1. Rb2MgU2Se6 [C2/m]: r²SCAN+rVV10 abs(CQ) for Mg 1.14 MHz, highest Mg NQR frequency 0.336 MHz
2. ReBrCl3 [C2/m]: r²SCAN+rVV10 abs(CQ) for Br 345 MHz, highest Br NQR frequency 175 MHz
3. BaGaB4O8(OH)·H2O [P-1]: DFT (r2SCAN) abs(CQ) for Ga 9.12 MHz, highest Ga NQR frequency 4.68 MHz
4. La2ZrN2Te2 [I4/mmm]: DFT (r2SCAN) abs(CQ) for Zr 115 MHz, highest Zr NQR frequency 34.4 MHz, N-site Vzz -4.20 ×10²¹ V/m², asymmetry parameter of the electric field gradient at N 0.42, abs(CQ) for N 2.08 MHz, highest N NQR frequency 1.78 MHz
5. Y3RhIn3Sn2 [P-62m]: DFT (r2SCAN) abs(CQ) for In 281 MHz, highest In NQR frequency 46.9 MHz, Sn-site Vzz -15.0 ×10²¹ V/m², asymmetry parameter of the electric field gradient at Sn 0.00
6. ZrRuSn [P4/nmm]: DFT (r2SCAN) abs(CQ) for Ru 53.0 MHz, highest Ru NQR frequency 15.9 MHz, Sn-site Vzz -4.48 ×10²¹ V/m², asymmetry parameter of the electric field gradient at Sn 0.00
7. Y2TaNbGe2 [P-4m2]: DFT (r2SCAN) abs(CQ) for Ge 1.40 MHz, highest Ge NQR frequency 0.230 MHz
8. AgPS [Pnma]: DFT (r2SCAN) abs(CQ) for S 29.8 MHz, highest S NQR frequency 15.2 MHz
9. CsRuTeO6 [Imma]: DFT (r2SCAN) abs(CQ) for Ru 90.4 MHz, highest Ru NQR frequency 26.9 MHz, Te-site Vzz 11.0 ×10²¹ V/m², asymmetry parameter of the electric field gradient at Te 0.56
10. LiBaPuBr6 [P-31c]: r²SCAN+U abs(CQ) for Ba 6.75 MHz, highest Ba NQR frequency 3.39 MHz, Br-site Vzz 8.39 ×10²¹ V/m², asymmetry parameter of the electric field gradient at Br 0.97, abs(CQ) for Br 62.6 MHz, highest Br NQR frequency 35.9 MHz
11. CsLu(BH4)4 [I4_1/a]: DFT (r2SCAN) abs(CQ) for Lu 226 MHz, highest Lu NQR frequency 48.4 MHz, B-site Vzz -0.73 ×10²¹ V/m², asymmetry parameter of the electric field gradient at B 0.20, abs(CQ) for B 0.714 MHz, highest B NQR frequency 0.359 MHz
12. La3MgO [Pmmm]: r²SCAN+rVV10 abs(CQ) for O 1.45 MHz, highest O NQR frequency 0.427 MHz
13. Sc2Pt4AlSi3 [P-4m2]: DFT (r2SCAN) abs(CQ) for Al 3.95 MHz, highest Al NQR frequency 1.19 MHz
14. IrCuZn2 [Cmmm]: DFT (r2SCAN) abs(CQ) for Zn 20.0 MHz, highest Zn NQR frequency 5.45 MHz
15. BaMgPd [Cmcm]: r²SCAN+rVV10 abs(CQ) for Mg 0.331 MHz, highest Mg NQR frequency 0.096 MHz, Pd-site Vzz -2.92 ×10²¹ V/m², asymmetry parameter of the electric field gradient at Pd 0.00, abs(CQ) for Pd 46.6 MHz, highest Pd NQR frequency 14.0 MHz
16. Ni2CuZn3 [P4/mmm]: DFT (r2SCAN) abs(CQ) for Cu 8.67 MHz, highest Cu NQR frequency 4.33 MHz
17. Rb2Zn2F7 [Cmmm]: DFT (r2SCAN) abs(CQ) for Zn 6.46 MHz, highest Zn NQR frequency 1.80 MHz
18. Sr2YCo2GaO7 [Ima2]: r²SCAN+U abs(CQ) for Ga 33.7 MHz, highest Ga NQR frequency 16.9 MHz
19. Nb3VS8 [R-3m]: r²SCAN+rVV10 abs(CQ) for V 2.93 MHz, highest V NQR frequency 0.610 MHz
20. LaRuIrGa2 [I-4m2]: DFT (r2SCAN) abs(CQ) for Ru 98.2 MHz, highest Ru NQR frequency 29.5 MHz, Ga-site Vzz 2.35 ×10²¹ V/m², asymmetry parameter of the electric field gradient at Ga 0.07, abs(CQ) for Ga 9.73 MHz, highest Ga NQR frequency 4.87 MHz
21. La2ScTe2S2 [I4/mmm]: r²SCAN+rVV10 abs(CQ) for S 8.73 MHz, highest S NQR frequency 4.38 MHz
22. RbMgInAs2 [C2/m]: r²SCAN+rVV10 abs(CQ) for Mg 4.18 MHz, highest Mg NQR frequency 1.20 MHz, In-site Vzz 10.7 ×10²¹ V/m², asymmetry parameter of the electric field gradient at In 0.50, abs(CQ) for In 201 MHz, highest In NQR frequency 32.8 MHz
23. black sodalite (Na4Al3Si3O12): DFT (r2SCAN) abs(CQ) for O 3.62 MHz, highest O NQR frequency 1.07 MHz
24. LiRaLaTeO6 [F-43m]: DFT (r2SCAN) abs(CQ) for O 5.55 MHz, highest O NQR frequency 1.54 MHz
25. RuCuZnAl [Pmmm]: DFT (r2SCAN) abs(CQ) for Cu 25.9 MHz, highest Cu NQR frequency 13.2 MHz, Zn-site Vzz 4.93 ×10²¹ V/m², asymmetry parameter of the electric field gradient at Zn 0.48, abs(CQ) for Zn 14.5 MHz, highest Zn NQR frequency 4.19 MHz
26. K2ZnSnTe4 [I-42m]: r²SCAN+rVV10 abs(CQ) for Zn 1.54 MHz, highest Zn NQR frequency 0.462 MHz, Sn-site Vzz -1.71 ×10²¹ V/m², asymmetry parameter of the electric field gradient at Sn 0.00, Te-site Vzz 46.2 ×10²¹ V/m², asymmetry parameter of the electric field gradient at Te 0.66
27. Fe2CuZn [Cmm2]: DFT (r2SCAN) abs(CQ) for Zn 7.53 MHz, highest Zn NQR frequency 2.04 MHz
28. NiV2(NH3)2O6 [Pnma]: r²SCAN+U abs(CQ) for V 5.92 MHz, highest V NQR frequency 1.15 MHz
29. orthorhombic lithium superoxide: DFT (r2SCAN) abs(CQ) for O 15.5 MHz, highest O NQR frequency 4.21 MHz
30. RbZnInCl6 [P-31c]: r²SCAN+rVV10 abs(CQ) for Zn 0.181 MHz, highest Zn NQR frequency 0.054 MHz, In-site Vzz 0.59 ×10²¹ V/m², asymmetry parameter of the electric field gradient at In 0.00, abs(CQ) for In 11.0 MHz, highest In NQR frequency 1.83 MHz
31. SrMgIn [P4/nmm]: DFT (r2SCAN) abs(CQ) for Mg 0.294 MHz, highest Mg NQR frequency 0.088 MHz, In-site Vzz 1.22 ×10²¹ V/m², asymmetry parameter of the electric field gradient at In 0.00, abs(CQ) for In 22.7 MHz, highest In NQR frequency 3.79 MHz
32. Na2BiInO4 [P2/m]: DFT (r2SCAN) abs(CQ) for In 96.9 MHz, highest In NQR frequency 16.1 MHz